DFT results

formula & symmetry & case & method & remark & result \\
\hline
subsurface interstitial O under the Si-terminated tetragonal WSi2(112) surface & - & the most weakly bound atom of an adsorbed layer of 9.7 O atoms/nm² (8 per cell), with the others left on the surface, most stable site 2.15 to 4.3 Å deep & r2SCAN+rVV10 on rescaled rev-vdW-DF2 geometries & the same calculation in rev-vdW-DF2 missed its lab check on pure metals; the layer reconstructs the surface, and other reconstructions may be lower & ΔE relative to on-surface O 4.67 eV \\
elementary step CH₃C(CH)NH₂* + * → CH₃C(CH)NH* + H* on CoSi₂(111) with Si termination & - & - & harmonic transition-state theory on optB88-vdW//rev-vdW-DF2 & the same calculation in rev-vdW-DF2 missed its lab check on barriers & log10 kf(200 °C) in s⁻¹ 4.7; log10 kf(300 °C) in s⁻¹ 6.0; log10 kf(400 °C) in s⁻¹ 6.9; log₁₀(k_−1/s⁻¹), reverse step, per site with θ = 1 for each reacting adsorbate, T = 300 °C 0.6 \\
amorphous In-Ga-Zn-O (In:Ga:Zn = 2:3:1) & - & In atom (neighbours O at 2.03, 2.07, 2.07 and 2.13 Å; nearest metal Zn at 3.28 Å; 2.29 Å from the defect) at an O vacancy (charge +1; the missing O was bonded to 3 In; nearest metals In at 1.7 Å, In at 2.2 Å, In at 2.3 Å, Ga at 3.1 Å and Zn at 3.4 Å) & HSE06 on r2SCAN geometries & a learned potential made the glass; this form is never the stable one in HSE06 & s-like net spin within the atom's PAW radius 0.012 electrons; p contribution to the atom's net spin in its projector augmented-wave (PAW) sphere 0.008 electrons; spin-up minus spin-down d occupation in the atom's PAW sphere 0.004 electrons \\
a single Ru adatom on two layers of pseudomorphic Ta on W(110) & - & - & r2SCAN+rVV10 & the added element's arrangement is assumed & adatom–Ta bond length (shortest) at the most stable site 2.42 angstrom; had at the global-minimum site (zero at the clean surface's outermost atom) 1.76 angstrom; Bader charge at the most stable site -0.93 e; absolute Hirshfeld spin moment of the adatom at its most stable site 0.00 μB \\
β-gallium sesquioxide & C2/m & Sr atom occupying a Ga lattice site, most favourable atomic arrangement for each defect charge & DFT-HSE06 & not checked against measurements & relaxation volume in charge state -1 with the Fermi level at the valence band maximum 18.1 Å^3; Ω_rel for q = -1 with EF at the conduction-band minimum 10.7 Å^3; strain derivative of the defect formation energy, dE_f/dε, for biaxial tension in the (001) plane, q = -1, EF at the VBM -330 meV/%; dE^f/dε under [100] uniaxial tension, charge state -1, EF = EV -68 meV/% \\
gaseous Ga(allyl)2 & - & name: bis(allyl)gallium & r2SCAN-D4//ωB97X-D3(BJ) & not checked against measurements & ionisation energy (vertical) 6.70 eV; adiabatic ionisation energy 6.03 eV; vertical EA 1.15 eV; adiabatic electron affinity 1.58 eV; vertical detachment energy of the anion 1.76 eV \\
formation of [Pd(C₂H₃O₂)(H₂O)₃]⁺ from [Pd(H₂O)₄]²⁺ and C₂H₃O₂⁻ with release of H₂O in aqueous solution & - & ligand, in any protonation state: acetate & ωB97M-V/SMD//B3LYP-D4 with no outer waters & this method missed its lab check; the method's mean absolute error on like measurements is 8.1 log units & log K for binding at 25 °C 14.7; ΔrG° at 25 °C -83.8 kJ/mol \\
bare TiN(100) & - & reaction Mo(NtBu)2(NMe2)2 → Mo(NtBu)2(NMe2)* + NMe2* (Mo(NtBu)2(NMe2)2 = bis(tert-butylimido)bis(dimethylamido)molybdenum) at a full inhibitor layer of acetic acid (bound by AcOH → C2H3O2* + ½ H2; 5.6 per nm²), less one molecule per cell,, 1.78 nm² cell & rev-vdW-DF2//r2SCAN+rVV10 & not checked against measurements & ΔE_rxn (separated reactants → adsorbed products) 0.41 eV \\
fluorinated bixbyite In2O3(111), with 3.4 F per nm² & - & reaction In(Me2amd)3* → In vacancy + In(Me2amd)3(g) (Me2amd = N,N'-dimethylacetamidinate) at a top In atom (originally bonded to 3 O and 3 F), 1.78 nm² cell & ωB97M-V//r2SCAN+rVV10 & not checked against measurements; a state may be metastable & energy cost of releasing the etch product from the surface into the gas phase 3.83 eV \\
tetragonal PbTiO3 & P4mm & interstitial Co, in the growth that favours it most, with chemical potentials relative to the elements of 0 eV for Co & r2SCAN with HSE06 band edges & a lower state may be missing; not checked against measurements & charge-state +3 formation energy (EF at the VB maximum) -2.77 eV; charge-state +2 formation energy (EF at the VB maximum) -2.03 eV; charge-state +1 formation energy (EF at the VB maximum) -0.31 eV; defect formation energy at mid-gap 1.02 eV \\
a-InGaZnO₄ cooled at a rate of 270 × 10¹² K/s & - & Ga atom (bonded to 4 O; 3.92 Å from the defect) at an O vacancy holding one H (charge -1; as H on metal; the missing O was bonded to 1 In, 1 Ga and 2 Zn; nearest metals Zn at 1.8 Å, In at 2.0 Å, Ga at 2.2 Å, Zn at 2.3 Å and In at 3.4 Å) & LAK on r2SCAN geometries & such values missed their lab check; a learned potential made the glass; it may ionize in a larger cell; metals trap two of the electrons, and in HSE06 such forms are almost never as stable as charge +1; includes a lasting rearrangement of the glass; the sign means little, as η is near 1 & C_Q(⁷¹Ga) -14.5 MHz \\
Ti(N(CH₃)₂)Cl₂(ad) → TiCl₂(ad) + N(CH₃)₂(ad) (γ-TiAl(110) slab, Al termination) & - & - & optB88-vdW//rev-vdW-DF2 & the same calculation in rev-vdW-DF2 missed its lab check & activation barrier relative to the adsorbed reactant 0.92 eV \\
amorphous In-Ga-Zn-O (In:Ga:Zn = 5:1:6) & - & In atom (bonded to 4 O and 1 H; to 5 O without the defect; 1.87 Å from the defect) at an O vacancy holding one H (charge +1; as H on metal; the missing O was bonded to 1 In, 1 Ga and 2 Zn; nearest metals Ga at 1.8 Å, Zn at 2.0 Å, In at 2.1 Å, Zn at 2.7 Å and Zn at 3.0 Å) & LAK on r2SCAN geometries & such values missed their lab check, which had only other elements; a learned potential made the glass & nuclear quadrupole interaction constant C_Q(¹¹⁵In) -172 MHz \\
diamond cubic Si & Fd-3m & Nb on Si's site, charge +1, Nb relaxed off the site, no free-carrier scattering, 1e20 defects/cm³ & r2SCAN + T-matrix and Boltzmann transport & this method missed its lab check on dopants that give free carriers & mean phonon relaxation rate due to defect scattering at 1 THz 0.35 ns⁻¹; mean phonon relaxation rate due to defect scattering at 1.5 THz 2.2 ns⁻¹; mean phonon relaxation rate due to defect scattering at 2 THz 10 ns⁻¹; mean phonon relaxation rate due to defect scattering at 3 THz 290 ns⁻¹; mean phonon relaxation rate due to defect scattering at 4 THz 190 ns⁻¹; mean phonon relaxation rate due to defect scattering at 6 THz 150 ns⁻¹ \\
amorphous Si₂N₂O (1.7 NH₂/nm², 3.4 OH/nm², 3.4 NH/nm²) & - & reaction N-H* + Si3H8 → N-SiH2(SiH3)* + SiH4, simulation cell cross-section 1.18 nm² & ωB97M-V//r2SCAN+rVV10 & r2SCAN+rVV10 missed its lab check on barriers; its edge-sharing tetrahedra may be unusually reactive; one patch of a glass that a learned potential made; the slab has a lower form & activation energy from the adsorbed state 1.78 eV; ΔE‡ relative to the separated reactants 1.09 eV \\
β-Si3N4(0001) with 6.0 NH2 and 6.0 NH per nm² & - & etch step (*N)2(*NH)Ge(NH2) + HF(g) + H2O(g) → (*N)2(*NH)GeF + H2O(g) + NH3(g) (HF replacing NH2, with H2O as the proton's relay; Ge in place of the reacting Si atom), 1.50 nm² cell & transition-state theory on r2SCAN+rVV10 & this method missed its lab check on barriers & log10 k (k in s⁻¹, reaction from the adsorbed state, 25 °C) -1.8; log10 k (k in s⁻¹, reaction from the adsorbed state, 250 °C) 4.2; log10 k (k in s⁻¹, reaction from the adsorbed state, 600 °C) 7.3 \\